Calculated properties

Task: estimate the AMSET without the carriers' screening of phonons (r2SCAN's bands fitted to HSE06's, with spin-orbit coupling) result for ordered Mg0.75Zn0.25S in P-43m.
Answer: electron mobility at 900 K (AMSET) 26 cm2/V·s, peak n-type thermoelectric power factor S²σ at 900 K from AMSET 3.7 μW/(cm K²), n-type Seebeck coefficient S (10¹⁹ cm⁻³, 900 K, AMSET) -267 uV/K, maximum n-type thermoelectric figure of merit at 900 K for an assumed κ_L 0.26, electron drift mobility along the second-best axis at T = 900 K from AMSET 26 cm2/V·s and inverse electron lifetime due to polar phonons in the impurity-free crystal at 900 K 223.5 per ps

Task: estimate the r2SCAN+rVV10, with independent particles result for Sc3SiTe2 in C2/m.
Answer: k_film(365 nm) 1.71 and film RI at 365 nm 2.76

Q: What does GGA-PBEsol give for the (021) face of epsilon-Au3In?
A: The specific surface energy is 0.74 J/m².

Q: What does r2SCAN with independent particles and HSE06's gap, at long wavelengths give for chalcopyrite LISe in I-42d?
A: The static birefringence Δn (IPA) is 0.006 and the independent-particle refractive index in the long-wavelength limit is 2.32.
Experimentally, LiInSe2 (Pna21) has a refractive index of 2.2015 (single crystal, at 10000 nm, least principal value, as-grown crystal, n_X).

Q: What does r2SCAN with independent particles and HSE06's gap give for MgP4 (magnesium tetraphosphide) in P2_1/c (gap: HSE06, wavelength: 589, thickness: 500)?
A: The difference in optical absorption threshold between polarizations is 0.68 eV, the optical absorption coefficient α at 589 nm is 2.35 per μm, the theoretical maximum solar cell efficiency for a film 500 nm thick is 19.3 % and the high-frequency dielectric constant ε_∞ in the independent-particle approximation is 9.13.

Task: estimate the r²SCAN result for the (110) surface of CaLaSn2 in Amm2.
Answer: vacuum work function 3.51 eV

Task: estimate the r²SCAN result for CaMg4Zn in Pmma.
Answer: ω_p,mid/ω_p,max (principal values) 0.90, total solar absorptance of a smooth, flat surface 23 %, T_vis (daylight, 10 nm thick film) 23 %, Q_LSP (−ε′/ε″) at 300 nm 1.79, 300 nm reflectivity 70 % and variation of reflectance R with polarisation at 300 nm 5 points

Q: What does r2SCAN+rVV10 give for Rb2InGe4As7 in Cm?
A: The ρ is 4.43 g/cc, the decomposition energy (negative if stable) is 139 meV/atom, the cohesive energy per atom is 3.15 eV atom⁻¹ and the density of states at the Fermi energy is 0.12 per eV per atom.

Q: What does r2SCAN+U with independent particles and r2SCAN+U's gap, where absorption reaches 1 per μm give for ZnCo3Fe8O16 in P-4m2 (remark: by direct transitions alone, 1.27 eV above the indirect gap)?
A: The absorption onset (α = 1 μm⁻¹) is 2.25 eV.

Task: estimate the BSE on r2SCAN result for MgGa2SiN4 in I-42m.
Answer: X-ray linear dichroism (XLD) at the nitrogen K edge 0.64 Mb and BSE core-exciton binding energy of the first N K-edge peak -1.1 eV

Task: estimate the r²SCAN result for MnMo2S4 in C2/m.
Answer: absorption length at 30.4 nm (TDDFT) 24.4 nm, absorption length at 58.4 nm (TDDFT) 8.7 nm, TDDFT reflectance at 30.4 nm 0.26 % and TDDFT reflectance at 58.4 nm 28.0 %

Q: What does r2SCAN+rVV10 give for CaGa2Se4 in I-4?
A: The net magnetic moment μ is 0.00 μB per atom.

Q: What does r²SCAN give for Th2N2Te in I4/mmm?
A: The lattice thermal conductivity κ_a at 300 K from r2SCAN BTE calculations is 14.46 W/m·K, the lattice thermal cond. κ_latt ∥ b (T = 300 K, r2SCAN, Boltzmann eq.) is 14.46 W/m·K, the κ_L,c(300 K) from DFT (r2SCAN) + phonon BTE is 2.85 W/m·K, the phonon mean-free-path at a normalised accumulated thermal conductivity of 0.5 at 300 K (Peierls–Boltzmann equation, r²SCAN) is 20.6 nm, the directionally averaged lattice thermal conductivity κ_l at 300 K for a monoisotopic composition (Peierls–Boltzmann equation, r2SCAN) is 10.71 W/m·K and the Γ_4ph/Γ_total of heat-carrying phonons at 300 K (r2SCAN, BTE) is 14.0 %.

Task: estimate the r²SCAN result for Ca3Cu4Si4 in Immm.
Answer: B_0 86 GPa

Task: estimate the r2SCAN, with HSE06's ε∞ result for K3MnO3 in P2_1/c.
Answer: static dielectric constant ε_0 7.5

Task: estimate the HSE06 with spin-orbit coupling where it matters, at 300 K result for In2GeTe in I-42d (carriers: electrons).
Answer: m*_DOS,e (HSE06) 0.03 m₀